Computed values

(Na, Ta) co-substituted perovskite CaTiO3 (2 Na on Ca sites and 2 Ta on Ti sites per 8 formula units), one quasi-random cell, stress-free, space group P1, pseudocubic axes a ≤ b ≤ c by DFT-LDA (remark: not checked against measurements; the perovskite cell's tilts and polarity may come from its cation order; the cell is polar, so this may be a frozen ferroelectric's response; includes local shifts around the defects) → P_ion (formal charges) 13.4 μC cm⁻²
perovskite BaZrO3:Si (1 Si_Zr per 8 f.u.), stress-free, space group Cm, pseudocubic axes a ≤ b ≤ c by r2SCAN+rVV10 (remark: not checked against measurements; functionals disagree on how polar it is; the cell is polar, so this may be a frozen ferroelectric's response; its symmetry isn't settled; includes local shifts around the defects) → P_ion (formal charges) 6.1 μC cm⁻²